| Formula | Space group | Case | experiment | Functional | Result |
|---|---|---|---|---|---|
| Zn2SnGeO6 | R3 | +1.6% biaxial strain in the (0001) plane | - | rigid-ion Morse (force field) | strain-induced change in total energy 6.236 meV atom⁻¹; mean in-plane stress (negative in compression) 6.002 GPa |
| CaHgAsI | No. 25 | - | - | HSE06@PBE | calculated band-gap energy 1.81 eV |
| TiBi2S6 | Fdd2 | +0.75% biaxial strain in the (001) plane | - | DFT (PBE) | strain-induced change in total energy 0.169 meV atom⁻¹; mean in-plane stress (negative in compression) 0.100 GPa |
| Cd2ZnSe3 | No. 44 | - | - | DFT (PBEsol) | θD from elastic constants 207.0 K |
| ordered Bi2S1.5Te1.5 | - | ultrathin sheet, strained +1.6% along both in-plane axes | - | PBE+D3(BJ) | strain-induced change in total energy 3.940 meV atom⁻¹; avg. in-plane σ2D (tension > 0) 1.252 N/m |
| Ta3VO10 | Pm | -1% uniaxial strain along [100] | - | DFT (PBE) | strain-induced change in total energy 1.039 meV atom⁻¹; longitudinal stress in uniaxial tension (+) or compression (−) -2.320 GPa |
| CoNiSi4 | No. 123 | at 3 GPa | - | r2SCAN meta-GGA | N(E) within ~0.2 eV of EF 0.170 states/eV per atom |
| ordered Ba0.5Sr0.5Fe2Se3 | No. 38 | FM spin arrangement | - | DFT (PBEsol) | formation enthalpy -0.75 eV per atom |
| ScInAl4N6 | No. 8 | -3% equibiaxial strain in (001) | - | DFT (PBE) | strain-induced change in total energy 25.42 meV atom⁻¹; mean in-plane stress (negative in compression) -11.69 GPa |
| octalithium stannate | No. 148 | +1% equibiaxial strain in (10-10) | unstrained Li8SnO6 (R-3): a = 5.46, c = 15.28 Å (X-ray diffraction) | DFT (PBEsol) | c lattice constant 15.43 angstrom; density 3.371 g/cm3; mean nearest-neighbour distance 1.930 angstrom; distance from oxygen to the closest atom in its first coordination shell 1.878 angstrom; maximum distance from O to its first-shell neighbors 2.133 angstrom; out-of-plane strain ε⊥ for the (10-10) orientation -0.615 % |
| WTiO4 | Pmmm | +3% biaxial strain in the (100) plane | - | r2SCAN meta-GGA | calculated band-gap energy 0.00 eV |
| AuCuSn2 | No. 164 | +3.6% uniaxial strain parallel to [0001] | - | DFT (PBEsol) | V/N 20.5 A^3/atom |